Formula  Theory  Sheet resistance [Ω/sq]  Active dopant at the surface [10¹⁹ cm⁻³]
29 nm of Si with 3×10¹⁹ cm⁻³ P on 2×10¹⁷ cm⁻³ B, after 0.014 s at 1250 °C with 2 times the interstitials  VASP (r²SCAN) with the Fermi model  833  2.96
Si:P (20 nm, 7×10²⁰ cm⁻³) on Si:In (1×10¹⁸ cm⁻³) annealed for 0.0033 s at 1250 °C  VASP (LDA)  200  43.1